DFT results

1. In4SeS3 (space group P-3m1), P-3m1 order with 0% unlike pairs: r²SCAN+D3(BJ) ρ 4.838 g/cm^3, mean nearest-neighbour distance 2.552 Å, cell parameter a 3.908 Å, lattice parameter c 32.93 Å
2. In3AlPAs3 (space group Pm), P = 4.5 GPa: HSE06+D3(BJ) calculated lowest direct band-gap energy E_dir 1.410 eV
3. SnHfPb2O6 (space group I4mm), P = 6 GPa: DFT-PBEsol harmonic average of the effective mass of holes over crystal directions 0.602 m₀
4. SrTiN2 (space group P4/nmm), at 5 GPa: MACE-MPA-0+D3(BJ) (machine-learned potential) V/N 13.9 Å^3/atom
5. Ru2CoHf3B3 (space group Amm2), +2% biaxial strain in (100), no Poisson relaxation: DFT-PBE (remark: doubtful: the average over energy may be far from the value at the Fermi level itself, and can even change the other way) mean density of states in a window of roughly ±0.2 eV centred on EF 0.249 states/eV per atom
6. A-type Y2O3 (space group P-3m1), +3% biaxial strain in the (11-20) plane: GW (G0W0 from PBEsol) calculated lowest direct band-gap energy E_dir 5.762 eV; vs experimental value: unstrained Y2O3 (cubic, Ia-3): band gap = 5.6 eV
7. CoFe2MnB2 (space group Cm), under biaxial strain of +0.8% in the (001) plane: DFT-PBE cell parameter a 7.121 Å, lattice parameter b 4.213 Å, lattice parameter c 5.044 Å, ρ 7.654 g/cm^3, mean nearest-neighbour distance 2.137 Å, shortest bond length from B to its first coordination sphere 2.099 Å
8. AlIn2Sc2N5 (space group R3m), -1.5% uniaxial deformation along [0001]: PET-OMAD-S (machine-learned potential) energy difference ΔE with respect to the unstrained lattice 2.915 meV/atom, uniaxial stress σ (positive in tension) -5.561 GPa